Computed values

| Crystal | Symmetry | Theory | Result |
|---|---|---|---|
| Ge₃Sn₄C₃ | R3m | PET-MAD-S 1.6 (machine-learned potential) | min. optical phonon freq. at Γ (imag. as negative) 12.28 cm^-1 |
| Cs₂Te₃ | Cmc2₁ | r2SCAN | V/N 47 Å³ per atom |